[r2SCAN] Mo3Ti2Si4 in P21/c, #14: g(EF) = 0.66 per eV per atom
[r2SCAN] Sn2GaSc8 in C2/m, #12: DOS at EF with SOC = 0.87 per eV per atom
[r2SCAN] PtPd6Zr in P4/mmm, #123: real permittivity ε′ at 633 nm = 5.8, Im(ε) at 633 nm = 32
[r2SCAN] BiZrHfP in P-6m2, #187: C11 = 180 GPa, C12 = 72.6 GPa, C13 = 87.5 GPa, C33 = 196 GPa, C44 = 103 GPa
[r2SCAN] Au3La2Ge in Pmm2, #25: C11 = 84.4 GPa, C12 = 64.5 GPa, C13 = 56.0 GPa, C22 = 158 GPa, C23 = 92.0 GPa, C33 = 154 GPa
[r2SCAN] ThLiRbO3 in Cmcm, #63: minimum Li–O interatomic distance = 1.90 Å, minimum Th–O interatomic distance = 2.33 Å, minimum Rb–O interatomic distance = 3.06 Å
[r²SCAN + SOC] Pd2BaP3 in P21/c, #14: VB spin splitting = 0.00 meV, spin-splitting parameter α of the valence band = 0.00 eV Å, conduction-band spin splitting = 0.00 meV, linear spin-splitting coefficient of the conduction band = 0.00 eV Å
[r2SCAN] CaNi2Sn2 in I4/mmm: mean ε2 over 800–2500 nm (interband only, no Drude term) = 18